First-principles data

compound & space group & system & method & remark & electron effective mass m* [mₑ] \\
\hline
bismuth titanium oxide (Bi4Ti3O12) & C2/m, #12 & +1.6% biaxial strain parallel to (001), zero out-of-plane strain & LDA & - & 0.60 \\
magnesium cadmium zinc sulfide (Mg2CdZnS4) & Pm, #6 & - & r2SCAN & - & 0.25 \\
WMoS2Se2 & P-6m2 & +1% uniaxial strain along [1-100] & GFN1-xTB (tight binding) & doubtful: it relaxed to a cell whose proportions differ from the given one's by over 8% & 0.82 \\
Cs2PbGeO4 & C2, #5 & - & mBJ & doubtful & 1.32 \\
HInO2 & Pmn21, #31 & -3.6% biaxial strain parallel to (001), zero out-of-plane strain & r2SCAN+D4 & - & 0.28 \\
thallium gallium selenide (TlGaSe2) & I222, #23 & - & PBE & doubtful: the gap is so narrow that the bands may be inverted & 0.23 \\
K2SrC2O6 & R-3m, #166 & - & r2SCAN & - & 0.66 \\
aluminum sulfide (Al2S3) & R-3c, #167 & - & PBE & - & 0.46 \\
KAlGeO4 & P31c, #159 & - & r2SCAN & - & 0.47 \\
CdNiSi2O6 & C2/c & - & PBE & - & 2.93 \\
MgZnF4 & Cmmm & - & r2SCAN & - & 0.52 \\
ordered Hf0.5Zr0.5O2 & P4/mmm, #123 & at 4 GPa & mBJ & - & 1.14 \\
KF & Fm-3m & - & rSCAN & - & 0.54 \\
ordered Hf0.25Zr0.75O2 & P-4m2, #115 & uniaxially strained by +0.8% along [110] & PBE & - & 0.89 \\
ordered ZnS0.2Se0.8 & R3m, #160 & biaxially strained by +0.5% in the (0001) plane & PBEsol & - & 0.11 \\
Sc2Ti2O7 & C2/m & +1.5% biaxial strain in the (010) plane & PBEsol & - & 3.23 \\